{"formula": "YBiH₂O₄", "sg": "Pm, #6", "xc": "PBEsol", "mean distance from the Bi site to its 7 nearest neighbours [Å]": 2.442}